## AgGaSTe (Cc)
r²SCAN+rVV10 results
average phonon frequency of the Ag atoms: 74 1/cm
average phonon frequency of the Ga atoms: 169 1/cm
average phonon frequency of the Te atoms: 115 1/cm
average phonon frequency of the S atoms: 257 1/cm

## C10H14B2Cl4MnN2O4 (P-1)
r²SCAN+rVV10 results
average phonon frequency of the Cl atoms: 152 1/cm

## GeMgO6Te (P-31c)
r2SCAN meta-GGA results
average phonon frequency of the Mg atoms: 262 1/cm
average phonon frequency of the Ge atoms: 287 1/cm
average phonon frequency of the Te atoms: 265 1/cm
average phonon frequency of the O atoms: 505 1/cm

## Ga2SSe2 (Cc)
r2SCAN meta-GGA results
average phonon frequency of the Ga atoms: 175 1/cm
average phonon frequency of the Se atoms: 155 1/cm
average phonon frequency of the S atoms: 240 1/cm

## OSe2VY (C2/m)
r2SCAN meta-GGA results
average phonon frequency of the Y atoms: 147 1/cm
average phonon frequency of the V atoms: 215 1/cm
average phonon frequency of the O atoms: 398 1/cm
average phonon frequency of the Se atoms: 149 1/cm

## BaVF6 (barium vanadium fluoride) (P-1)
r²SCAN+U results
average phonon frequency of the Ba atoms: 88 1/cm
average phonon frequency of the V atoms: 369 1/cm
average phonon frequency of the F atoms: 281 1/cm

## Al2Ca4O11Si2 (C2)
r2SCAN meta-GGA results
average phonon frequency of the Ca atoms: 211 1/cm
average phonon frequency of the Al atoms: 421 1/cm
average phonon frequency of the Si atoms: 597 1/cm
average phonon frequency of the O atoms: 470 1/cm

## BaMg3TiN4 (barium magnesium titanium nitride) (Cm)
r2SCAN meta-GGA results
average phonon frequency of the Ba atoms: 101 1/cm
average phonon frequency of the Mg atoms: 324 1/cm
average phonon frequency of the Ti atoms: 340 1/cm
average phonon frequency of the N atoms: 468 1/cm

## F11Mn6O (C2)
r²SCAN+U results
average phonon frequency of the Mn atoms: 210 1/cm
average phonon frequency of the O atoms: 329 1/cm
average phonon frequency of the F atoms: 257 1/cm

## Ho3Au3Sb4 (holmium gold antimonide) (I-43d)
r2SCAN meta-GGA results
average phonon frequency of the Ho atoms: 87 1/cm
average phonon frequency of the Au atoms: 90 1/cm
average phonon frequency of the Sb atoms: 122 1/cm

## TaCl4 (tantalum chloride) (C2/m)
r²SCAN+rVV10 results
average phonon frequency of the Ta atoms: 140 1/cm
average phonon frequency of the Cl atoms: 208 1/cm

## LiCSO3F3 (P21/c)
r²SCAN+rVV10 results
average phonon frequency of the Li atoms: 411 1/cm
average phonon frequency of the C atoms: 968 1/cm
average phonon frequency of the S atoms: 677 1/cm
average phonon frequency of the O atoms: 497 1/cm
average phonon frequency of the F atoms: 379 1/cm

## Ag2AsS2 (C2/m)
r2SCAN meta-GGA results
average phonon frequency of the Ag atoms: 73 1/cm
average phonon frequency of the As atoms: 163 1/cm
average phonon frequency of the S atoms: 230 1/cm

## ScFe6Sn6 (P6/mmm)
r2SCAN meta-GGA results
average phonon frequency of the Sc atoms: 170 1/cm
average phonon frequency of the Fe atoms: 187 1/cm
average phonon frequency of the Sn atoms: 131 1/cm

## HoIrGe2 (holmium iridium germanide) (Immm)
r2SCAN meta-GGA results
average phonon frequency of the Ho atoms: 96 1/cm
average phonon frequency of the Ir atoms: 129 1/cm
average phonon frequency of the Ge atoms: 182 1/cm

## Rb2NiF6 (rubidium nickel fluoride) (Fm-3m)
r²SCAN+U results
average phonon frequency of the Rb atoms: 82 1/cm
average phonon frequency of the Ni atoms: 397 1/cm
average phonon frequency of the F atoms: 314 1/cm